First-principles data

DFT-HSE06 predicts that Zn$_6$Pd$_3$TiZr$_2$ (Imm2, no. 44) has a calculated bandgap energy of 0.00 eV.

DFT-PBEsol predicts that Ti2TaNi (P4/mmm) (on the lattice of Ti2MoNi) has a calculated bandgap energy of 0.00 eV.

DFT (LDA) gives B$_6$P$_2$AsSb$_3$ (P3m1, no. 156) (biaxially strained by -0.8% in the (10$\bar{1}$0) plane) a calculated bandgap energy of 0.00 eV.

BEEF-vdW predicts that Al$_9$Ni$_2$Ti (P$\bar{1}$, no. 2) has a calculated bandgap energy of 0.00 eV.